Simulation summary

compound  space group  case  functional  remark  result
Hf(HI)NI₂* formation from Hf(NH)I₃* on Hf/N-terminated HfN(100)  -  -  rev-vdW-DF2  the program warned about an electronic state  TS N···H distance (bond cleavage) 3.06 angstrom; I-H bond length in the transition state (forming bond) 1.63 angstrom; magnitude of the imaginary vibrational wavenumber at the saddle point, slab kept rigid 138 cm^-1; q_Bader(ads) at the TS -0.87 e; zero-point energy contribution to the forward activation barrier -0.11 eV
amorphous oxide with a metal composition of In:Ga:Zn = 1:2:1  -  O atom (neighbours Ga at 1.86 Å (which has 4 O), Ga at 1.88 Å (4 O), Zn at 2.11 Å (4 O); 2.43 Å from the defect) at interstitial H (charge 0; as H on metal; nearest metals Zn at 1.8 Å, Ga at 2.5 Å, Ga at 2.9 Å, Ga at 3.0 Å and Ga at 3.1 Å)  LAK on r²SCAN geometries  a learned potential made the glass; this form is never the stable one in HSE06  ¹⁷O a_iso -45.4 MHz; smallest-magnitude principal value of the ¹⁷O hyperfine tensor -33.0 MHz; ¹⁷O hyperfine principal value (intermediate in magnitude) -33.5 MHz; ¹⁷O HFC tensor principal value of greatest magnitude -69.6 MHz
decomposition of adsorbed CoH(PF₃) to adsorbed CoH and adsorbed PF₃ on Co/Si-terminated CoSi(100)  -  -  RPBE//rev-vdW-DF2  this method puts whole depositions too far uphill  ΔE_rxn (species adsorbed separately) -0.04 eV
sapphire (alumina)  -  In substituting for Al, charge +1, spin 1/2, about C1 symmetry, nucleus: O with 3 Al at 1.88 to 1.97 Å and 1 In at 2.16 Å, 2.71 Å from the atom with the most spin  DD-PBE0 on HSE06 geometries  -  isotropic ¹⁷O hyperfine constant A_iso -1.74 MHz; ¹⁷O dipolar hyperfine coupling T (A∥ = a_iso + 2T) -3.89 MHz; ¹⁷O NQCC 2.78 MHz; Voronoi atomic spin population ρ 0.020 electrons
amorphous SiCN:H with a hydrogen content of 39 at.% (simulation cell Si₃₆N₂₂C₂₈H₅₄)  -  one CH4 molecule, at one cell's bottleneck, in a ring of 13 Si, 10 C and 3 N atoms, centred 1.67 Å from the nearest atom of the undisturbed glass, closest contact H to H 1.75 Å, at the transition state  r²SCAN+rVV10  the glass is a bond-switching model  net molecular charge (Bader) -0.01 e; internuclear distance of the longest bond in the molecule 1.090 angstrom; maximum atomic displacement of the glass 1.29 angstrom; glass deformation energy E_def 0.48 eV
an In dangling bond (backed by two P and one O) near the interface of HfO2 on In-terminated InP(001)  -  0.9 Å into the InP from interface 2, the lower cation-terminated (001) face of InP against HfO2, total charge +1, reaction: In-H + H in a bond of the channel → bare In + H2  r2SCAN  one path at one site in one model; the bonds that change differ from those named; the reactants have a lower arrangement; the products have a lower arrangement; only H's modes are counted; not checked against measurements  ZPE correction to the forward barrier (H) -0.073 eV; ΔZPE of the forward barrier for D -0.051 eV; zero-point energy correction to the reverse barrier for hydrogen -0.108 eV; change in reverse barrier height due to zero-point energy, D case -0.077 eV; ZPE correction to the reaction energy (H) 0.036 eV; ZPE(final state) − ZPE(initial state), D isotope 0.025 eV
interstitial H2O (molecular or as 2 OH) in a-In-Ga-Zn-O with In:Ga:Zn = 2:1:2  -  at a site beside a void where it rests at charge 0 as a whole molecule, with O bonded to Zn at 2.07 Å, Fermi level at the conduction band minimum, against water vapour  HISS  a learned potential made the glass; not checked against measurements, and a related check on crystals missed; without dispersion; one site in one model  charged-state formation energy (q = 0) -0.50 eV
interstitial fluorine in an amorphous HfO₂ stack between TiN(001) electrodes, enriched by 5.2 O per nm²  -  2.3 Å inside the electrode from interface 1, 8.6×10¹³ per cm²  LAK  one site in one model; the defect moves or rebonds away from this site; only metastable here; includes a wider rearrangement of the stack; not checked against measurements  defect formation energy, EF set by the metal electrode, μ from the total energy of the F₂ molecule 1.29 eV
tetragonal Hf₀.₅Zr₀.₅O₂ (P42/nmc) whose cation sites are 12.5% Gd and 6.25% Ce and whose O sites are 3.12% vacant for charge compensation  -  stress-free, one quasi-random Hf13Zr13Gd4Ce2O62 cell  r²SCAN+rVV10  the tetragonal cell is distorted, and is tetragonal only on average; nearer to cubic than to tetragonal  ρ 8.190 g cm⁻³; effective polar phonon wavenumber 266 cm^-1
isolated Ca⁰–Cs⁰ atom pair  -  lowest electronic state found  scalar-relativistic r²SCAN  -  HOMO energy at 3.25 Å -2.07 eV; HOMO energy at 3.5 Å -1.92 eV; HOMO energy at 3.75 Å -2.28 eV; HOMO energy at 4 Å -2.31 eV
reaction WF6(g) + 7/2 SiH4(g) → WSi2(s) + 3/2 SiF4(g) + 7 H2(g)  -  -  ωB97M-V with measured sublimation enthalpies and rev-vdW-DF2's formation energy of the solid  this method missed its lab check  reaction enthalpy at 298 K -7.54 eV
dried non-crystalline SiO₂ with strained, surface-exposed Si and free OH at an areal density of 1.4 nm⁻²  -  C atom (in C4F6; bonded to 2 F and C, and to O of the surface) of reacted hexafluorobutadiene (inserted into a surface Si-O bond), coverage 0.69 per nm²  r²SCAN ΔSCF on r²SCAN+rVV10 geometries  its lab check passed, but had no case like this; one small patch, and a learned potential made the glass; the surface is metastable, as it has a lower form; other products may be lower  C 1s BE (vs. E_vac of the adsorbate-free surface, one-point calibration to experiment) 297.29 eV
excess Sb atom in non-crystalline Si₃N₄  -  charge 0, mean over cells' lowest sites  r2SCAN  not checked against measurements; a learned potential made the glass; the guest binds to a flaw of the glass in some cells  E_sol (ref. bulk Sb) 3.45 eV; formation energy with μ_Sb set to the energy of an isolated Sb atom 0.91 eV
the reaction CH2C(C)CH* → CH2CC* + CH* on Al-terminated RuAl(100)  -  -  harmonic transition-state theory on r²SCAN+rVV10//rev-vdW-DF2  the same calculation in rev-vdW-DF2 missed its lab check on barriers  log10 k_fwd (s⁻¹) at 200 °C 2.0; log10 k_fwd (s⁻¹) at 300 °C 4.1; log10 k_fwd (s⁻¹) at 400 °C 5.7; log10 of the reverse rate constant in s⁻¹ at 300 °C, per site at unit coverages 4.6
ZrO₂:(Ga,Nb) in the polar Pca2₁ phase, on 3.12% and 3.12% of cation sites respectively  -  stress-free, one quasi-random Zr30GaNbO64 cell  r²SCAN+rVV10  -  Bader charge of Ga (average) 2.01 e; Bader charge of Zr (average) 2.69 e; Bader charge of Nb (average) 2.88 e; Bader charge of O (average) -1.34 e
a-HfO₂ with a surface OH coverage of 6.7 per nm²  -  reaction O-H* + HfCp(NMe2)3 → O-Hf(C5H5)(NMe2)2* + HNMe2 (HfCp(NMe2)3 = (cyclopentadienyl)tris(dimethylamido)hafnium) at a full inhibitor layer of butylamine (bound by BuNH2 + OH* → C4H10N* + H2O; 4.2 per nm²), 1.19 nm² cell, gas at 10 Pa  transition-state theory on HSE06-D3(BJ)//r²SCAN+rVV10  not checked against measurements; a higher saddle may lie on the way; a spectator ligand has slipped on or left its metal; a surface atom is drawn up, over an unknown barrier; from a constrained structure, not a true saddle; one patch of a glass that a learned potential made; the separated products may be too high; the true top may be higher; with estimated vibrations  base-10 logarithm of the per-site net rate in s⁻¹ at 150 °C, assuming no competing reactions -36.4; base-10 logarithm of the per-site net rate in s⁻¹ at 250 °C, assuming no competing reactions -30.9; base-10 logarithm of the per-site net rate in s⁻¹ at 350 °C, assuming no competing reactions -27.1
hexafluorobutadiene adsorbed on Ir(111), with a quarter layer of O in fcc hollows (2×2)  -  coverage 0.98 per nm², intact  rev-vdW-DF2  at best metastable, as a reacted form is lower in r2SCAN+rVV10; a bond of the surface opens  min. d(C–O), adsorbate C to surface O 1.30 angstrom
tungsten oxytetrachloride  I4  -  optB88-vdW//rev-vdW-DF2  not checked against measurements; has imaginary modes  harmonic enthalpy of formation at 298 K from solid W, O₂ gas at 1 bar and Cl₂ gas at 1 bar -1.432 eV/atom
silicon  Fd-3m  (311) face, 18.0 Å slab, with a stepped cut in a cell of 7.69 × 13.33 Å at 73°, on one of the slab's two faces, for the Si atom 0.17 Å below the outermost atom  r2SCAN  -  Bader charge 0.27 e; shortest Si-Si interatomic distance 2.274 angstrom
hcp Ru(0001)–Cl–Ru(0001) junction with 12.3 Cl atoms per nm²  -  listed from the bottom up, close-packed rows parallel  PBEsol + Landauer transport  the same calculation in r2SCAN missed its lab check on sharp joins of pure metals; an idealized interface; tunneling, so only an order of magnitude  RA product 198 fΩ m²; average electron reflection coefficient 99.7 %; Landauer conductance per unit area 0.005028 ×10¹⁵ S/m²
GeCl⁺ + I dissociation pathway of isolated GeClI⁺  -  -  ωB97M-V//ωB97X-D3(BJ)  not checked against measurements  dissociation energy D_0 0.53 eV
vacant O site in amorphous In–Ga oxide (In:Ga = 1:5)  -  180-atom sample no. 2  HSE06 + transition-state theory with r²SCAN prefactors  a learned potential made the glass; not checked against measurements  Arrhenius Ea of defect diffusivity D, charge +2, 100–400 °C 1.53 eV; log10 of the pre-exponential factor of the diffusion coefficient in cm²/s, q = +2, from 100 to 400 °C -2.1
adatom of H on the Se face on free-standing monolayer WSSe (Janus 2H)  -  -  rev-vdW-DF2  the same atoms are lower as another defect; not checked against measurements  binding energy of the free neutral atom to the sheet (positive if bound) 0.45 eV
COS adsorbate on the clean (110) surface of tungsten  -  coverage 0.88 per nm², intact  r²SCAN+rVV10  this method missed its lab check; at best metastable, as a reacted form is lower in r2SCAN+rVV10  adsorption energy (negative if bound) -3.15 eV